DFT results

Crystal  Space group  System  Functional  Remark  Top optical phonon [cm-1]
Cd3SSeTe  Imm2, orthorhombic  -  PBE  without LO-TO splitting  232
2H graphite (C)  -  isolated sheet, 1 ML  LDA  without LO-TO splitting  1607
Sb$_2$Se$_5$Sn$_2$  Cm  -  PET-MAD-S 1.6 (machine-learned potential)  without LO-TO splitting  177
KSbSe2  P2/c  -  PET-OMat-S+D3(BJ) (machine-learned potential)  without LO-TO splitting  209
Ge$_2$SeSnTe$_2$  Cm  -  PBEsol  without LO-TO splitting  170
ordered RuP$_{0.5}$As$_{0.5}$  Pmn2$_1$  -  PBEsol  without LO-TO splitting  373
MoFePt2  P4/mmm  -  EAM (force field)  without LO-TO splitting  214
Ga2AlPAs2  I-4m2  -  PBEsol  without LO-TO splitting  387
CoPtSi$_2$  Pmc2$_1$  -  PET-OMat-S (machine-learned potential)  without LO-TO splitting  408
ordered Mg$_{0.2}$Zn$_{0.8}$S$_{0.2}$Se$_{0.8}$  R3m  -  PBEsol  without LO-TO splitting  333
Mo$_4$W$_3$  C2/m  -  PET-MAD-S 1.6 (machine-learned potential)  without LO-TO splitting  217
CoRuSi$_2$  P2$_1$  -  SevenNet-0 (machine-learned potential)  without LO-TO splitting  355